First-principles data

chalcopyrite MgGeSb<sub>2</sub> by r2SCAN+rVV10 and r2SCAN → elastic constant C<sub>11</sub> 67.8 GPa, elastic constant C<sub>12</sub> 36.4 GPa, elastic constant C<sub>13</sub> 38.2 GPa, elastic constant C<sub>33</sub> 58.1 GPa, elastic constant C<sub>44</sub> 28.8 GPa, elastic constant C<sub>66</sub> 24.7 GPa
Na3Sr3GaP4 (P63mc) by r2SCAN+rVV10 and r2SCAN → elastic constant C<sub>11</sub> 75.8 GPa, elastic constant C<sub>12</sub> 26.6 GPa, elastic constant C<sub>13</sub> 21.8 GPa, elastic constant C<sub>33</sub> 85.3 GPa, elastic constant C<sub>44</sub> 26.7 GPa